Computed values

With HSE06, we obtain for a neutral Ni-on-Ir antisite in HfIrRhNi (Pmmm) (32-atom cell) a mean density of states in a window of roughly ±0.4 eV centred on E$_{F}$ of 0.561 states/eV per atom.